Simulation summary

Formula	Space group	System	Theory	Magnetization M [μ_B/atom]
V2CrTa3C6	C2/m	+0.8% biaxial strain in the (100) plane	PBEsol	0.11
PbCo3Mn4O12	R-3	-	r2SCAN	1.05